| compound | case | theory | remark | q(E_F = E_VBM), 4H-SiC [e] | stable charge q for a Fermi energy at the 4H-SiC conduction-band edge [e] |
|---|---|---|---|---|---|
| C on Si's site near the interface of nitrided SiO2 on the polar faces of 4H-SiC | 3.2 Å into the 4H-SiC from interface 1 (4H-SiC Si face (0001), SiO2 nitrided) | r2SCAN meta-GGA | one site in one model; shallow levels aren't counted | 1 | -1 |